Calculated properties

Compound, System, Method, Remark, log10 of the uptake selectivity for W(110) over Si3N4 (ratio of rates) at 150 °C, log10 of the uptake selectivity for W(110) over Si3N4 (ratio of rates) at 250 °C, log10 of the uptake selectivity for W(110) over Si3N4 (ratio of rates) at 350 °C
adsorbate-free W(110) against non-crystalline Si3N4 with 4.3 NH2 and 4.3 NH per square nanometre, "initial uptake of tetrakis(dimethylamido)hafnium with no inhibitor, precursor at 10 Pa", transition-state theory on rev-vdW-DF2//r2SCAN+rVV10 (no better than guessing on published processes), "this method missed its lab check on sticking probabilities; first steps on ideal surfaces, not a film's selectivity; one patch of a glass that a learned potential made; the slab has a lower form; this approach missed its lab check on selectivity; uptake on W(110) may be too high", 3.5, 4.9, 5.8